## KS6Br in P-1
r²SCAN+rVV10 results
exfoliation energy (E_exf): 10.7 meV/Å²
E_exfoliation: 26 meV atom⁻¹
exfoliation energy relative to a lower-energy bulk stacking: 13.9 meV/Å²
single-layer ionization energy (IE): 6.05 eV

## 4H-tin disulfide
r²SCAN+rVV10 results
shortest Sn–S distance: 2.57 Å

## Zr3AsN in Cmcm, (001) surface, ending in ZrAs over Zr
r2SCAN meta-GGA results
workfunction: 3.41 eV

## Zn3SeS2 in Cc, (010) facet, Zn2SeS-terminated, with Zn2S2 beneath, from the bulk band edges
r2SCAN meta-GGA results
EA: 3.78 eV

## ordered MgSn0.5Si0.5P2 in I-4, (110) facet, P-terminated, with MgSn beneath, from the bulk band edges
r2SCAN meta-GGA results
ionization potential (IP): 5.65 eV

## BaSr4Au2O8 in I4/mmm, antisite Ba on the Au sublattice (Ba(Au))
HSE06 hybrid DFT results
(0/-1) charge transition level above the VBM: 1.21 eV
(0/-1) charge transition level below the CBM: 1.81 eV

## LaMg11Ag in C2/m, (001) facet, terminated by a half layer of MgAg, with 2 Mg beneath
r2SCAN meta-GGA results
scalar surface stress ½ Tr f (positive if tensile): 0.4 N/m

## Ni5Al3 in Cmmm, (221) facet, NiAl-terminated, with Ni3Al beneath
r2SCAN meta-GGA results
scalar surface stress ½ Tr f (positive if tensile): 3.1 N/m